First-principles data

formula & system & theory & remark & result \\
\hline
α-cristobalite SiO2(101) with 4.9 single silanols per nm² & reaction Ta-O-H* + GaMe3 → Ta-O-GaMe2* + CH4 (next cycle's ligand exchange; following O-H* + TaCl5 → O-TaCl4* + HCl and then O-TaCl4* + H2O → O-TaCl3(OH)* + HCl and then O-TaCl3(OH)* + H2O → O-TaCl2(OH)2* + HCl and then O-TaCl2(OH)2* + H2O → O-TaCl(OH)3* + HCl and then O-TaCl(OH)3* + H2O → O-Ta(OH)4* + HCl; the grafted Ta is bonded to one O and one OH of the surface), 1.63 nm² cell & rev-vdW-DF2//r2SCAN+rVV10 & r2SCAN+rVV10 missed its lab check on barriers; other bonds change too & E(TS) − E(adsorbed reactants) 0.68 eV; transition-state energy relative to the separated reactants -0.18 eV; backward activation energy from the adsorbed product complex 1.61 eV \\
hydroxylated bixbyite In2O3(111), with 3.4 bridging OH per nm² & reaction O-H* + InEt2(hmds) → O-InEt2* + SiMe3(NHSiMe3) (first ligand exchange; hmds = bis(trimethylsilyl)amido), 1.78 nm² cell & HSE06-D3(BJ)//r2SCAN+rVV10 & r2SCAN+rVV10 missed its lab check on barriers & surface reaction barrier from the adsorbed reactant, E$_{act}$ 0.29 eV; transition-state energy relative to the separated reactants -1.95 eV; backward barrier from the adsorbed products 0.14 eV \\
amorphous phase of InGaZnO$_{4}$ & reaction Zn-O + NH3 → Zn-NH2 + H-O of one molecule with one Zn-O bond, at one 1.97 Å bond picked for a low transition state, with the attacked Zn bonded to 5 O, and the leaving O to 2 Zn, 1 Ga and 1 In at angles of 91°, 104° and 148° to the bond & rev-vdW-DF2 on r2SCAN+rVV10 geometries & barely checked against measurements; a learned potential made the glass; other bonds change too; probably about 0.2 eV too low, to judge by coupled cluster on molecules; the search is unsure in glasses with a metal; includes the molecule's move from another atom, where it may react more easily; the attacked bond doesn't fully break; a higher saddle may lie on the way & energy barrier relative to the most stable pre-reaction complex at the bond 0.77 eV \\
Si(111), with one H on each top Si atom & etch step (*Si)3Si(OH) + H2O(g) + NH3(g) → (*Si)2Si(OH)2 + *SiH + NH3(g) (H2O breaking the Si-Si back bond, with NH3 as the proton's relay), 1.15 nm² cell & r2SCAN+rVV10 & this method missed its lab check on barriers; a higher saddle may lie on the way; the saddle covers only part of the step & E(TS) − E(adsorbed reactants) 2.07 eV; transition-state energy relative to the separated reactants 1.07 eV; backward barrier from the surface-bound products 1.47 eV \\
hydroxylated monoclinic HfO2(-111), with 2.3 terminal OH and 2.3 bridging OH per nm² & reaction O-H* + O-SiH3* → (O)2SiH2* + H2 (later ligand exchange; following O-H* + SiH3(NiPr2) → O-SiH3* + HNiPr2; the grafted Si is bonded to two O of the surface), 1.31 nm² cell & RPBE//r2SCAN+rVV10 & r2SCAN+rVV10 missed its lab check on barriers; a higher saddle may lie on the way; the saddle covers only a later part of the step & barrier height ΔE‡ 0.06 eV \\
OH/NH-terminated β-Si$_{3}$N$_{4}$(0001) (6.0 OH/nm², 6.0 NH/nm²) & etch step (*N)2(*NH)SiF + HF(g) → (*N)(*NH)SiF2 + *NH (HF breaking the Si-N back bond (to *N)), 1.50 nm² cell & r2SCAN+rVV10 & this method missed its lab check on barriers; a higher saddle may lie on the way; the saddle may be that of another motion; the surface is metastable, as it has a lower form & E(TS) − E(adsorbed reactants) 1.27 eV \\
otherwise H-saturated Si(001)(2×1) containing rebonded SB steps & reaction CH3* + H* → CH4(g) (recombinative desorption) at two neighbouring rebonded atoms at a step's foot (Si-CH3 and Ge-H), 4.73 nm² cell & HSE06-D3(BJ)//r2SCAN+rVV10 with a ωB97M-V cluster correction & r2SCAN+rVV10 missed its lab check on barriers; a state with two lone dangling bonds may have a lower, spin-polarized form & forward reaction barrier, E$_{a}$,fwd 3.05 eV \\
Ge(100)-(2×1), with one H on each dimer atom & reaction Ge-H* + AlCl3 → Ge-AlCl2* + HCl (ligand exchange on a hydrogen-ended surface), 1.28 nm² cell & r2SCAN+rVV10 & not checked against measurements; a higher saddle may lie on the way; other bonds change too & surface reaction barrier from the adsorbed reactant, E$_{act}$ 1.37 eV; transition-state energy relative to the separated reactants 0.50 eV; backward barrier from the adsorbed products 0.36 eV; overall barrier height, largest energy difference between any state and a later, higher one, counting desorption 1.64 eV \\